Calculated properties

crystal, space group, case, functional, remark, result
Ca2NiTe4O10Cl2, P-1, "neutral O vacancy (site 5 of 5), 38-atom cell", PBEsol+DMFT, -, largest lasting moment of a d shell in the paramagnet 1.866 μB; largest instantaneous moment of a d shell 1.903 μB
Fe4RhPd4, I4/mmm, "neutral antisite Rh on the Pd sublattice (Rh_Pd), vs. pure elements, 27 atoms/cell", MACE-MPA-0 (machine-learned potential), -, formation energy 0.2 eV
Ti2Ru, I4/mmm, "(100) face, film thickness 4.6 Å", DFT (r2SCAN), -, surface energy 2.8 J/m²
Al5PSb4, I-4, "(100) face, film thickness 9.5 Å", DFT-PBEsol, -, mean distance to the nearest neighbour 2.540 Å; distance between the film's outermost nuclei 8.544 Å; shortest distance between two atoms 2.379 Å
Cd5S3Se2, Immm, "Cl substitutional on S (Cl_S) (site 1 of 2), 1 in every 9 substituted", PET-OMAD-S (machine-learned potential), -, substitution energy -0.6 eV
Sc3SiC, Pm-3m, "neutral Sc vacancy, 40-atom cell", DFT (r2SCAN), -, density of states within about 0.4 eV of the Fermi level 0.359 states/eV per atom
LiTl2TiCl6, P-3m1, -, PET-OMat-S (machine-learned potential), without LO-TO splitting, highest zone-center phonon frequency 357 cm⁻¹
WAlO4, C2/m, "Rh substitutional on Al (Rh_Al), 1 in every 6 substituted", DFT-PBEsol, -, substitution energy 5.8 eV